{"compound": "TiWMo2O8", "space_group": "#36", "method": "HSE06", "net moment [μB/atom]": 0.00}
{"compound": "Ag5Mn4Ga5CrTe15", "space_group": "#8", "method": "r2SCAN", "remark": "the magnetic order is undecided", "net moment [μB/atom]": 0.13}
{"compound": "Al2Th2O5S2", "space_group": "#139", "method": "r2SCAN", "net moment [μB/atom]": 0.00}
{"compound": "Zr3RuRhPtIn3", "space_group": "#174", "method": "LDA", "net moment [μB/atom]": 0.00}
{"compound": "CaIn4Se7", "space_group": "#5", "method": "r2SCAN", "net moment [μB/atom]": 0.00}
{"compound": "YAl3O6", "space_group": "#12", "method": "r2SCAN", "net moment [μB/atom]": 0.00}
{"compound": "cubic bismuth dioxide", "method": "r2SCAN", "net moment [μB/atom]": 0.00}
{"compound": "Ba2BiHgO6", "space_group": "#225", "method": "r²SCAN+rVV10", "net moment [μB/atom]": 0.00}
{"compound": "SrMg2Si2O7", "space_group": "#63", "method": "r2SCAN", "net moment [μB/atom]": 0.00}
{"compound": "Ag4Au3Zn", "space_group": "#123", "method": "r2SCAN", "net moment [μB/atom]": 0.00}
{"compound": "GaAl3O6", "space_group": "#206", "method": "r2SCAN", "net moment [μB/atom]": 0.00}
{"compound": "Be2TeS", "space_group": "#122", "method": "r2SCAN", "net moment [μB/atom]": 0.00}
{"compound": "Mg2AsH", "space_group": "#122", "method": "r2SCAN", "net moment [μB/atom]": 0.00}
{"compound": "Cu2Bi4Te", "space_group": "#166", "method": "r²SCAN+rVV10", "net moment [μB/atom]": 0.00}
{"compound": "CuAl2-type iron distannide", "method": "r2SCAN", "net moment [μB/atom]": 0.00}
{"compound": "NaZnGa3As2Se2", "space_group": "P3m1", "method": "r2SCAN", "net moment [μB/atom]": 0.00}